DFT results

GGA-PBE predicts that monoclinic NbTi3O8 (C2/m, no. 12) (under uniaxial strain of +2.4% in the [100] direction, other dimensions fixed) has a mean distance to the nearest neighbour of 1.989 Å, a shortest distance from Nb to its first shell of neighbours of 2.004 Å and a longest distance from Nb to its first shell of neighbours of 2.048 Å.
GGA-PBEsol gives monoclinic InGa2N3 (Cm, no. 8) ((001) biaxial strain, ε∥ = +3%, ε⊥ = 0) a mean distance to the nearest neighbour of 2.004 Å, a shortest distance from N to its first shell of neighbours of 1.935 Å and a longest distance from N to its first shell of neighbours of 2.186 Å.
GGA-PBE gives tetragonal PtBi4 (P4/nbm, no. 125) (+1.8% [110]/[001] shear strain) a mean distance to the nearest neighbour of 2.954 Å, a shortest distance from Pt to its first shell of neighbours of 2.951 Å and a longest distance from Pt to its first shell of neighbours of 2.964 Å.
GGA-PBEsol predicts that tetragonal GeSi4C5 (I-4, no. 82) (constrained to the SnSi4C5 lattice) has a mean distance to the nearest neighbour of 1.930 Å and a mean distance from the Ge site to its 4 nearest neighbours of 2.011 Å.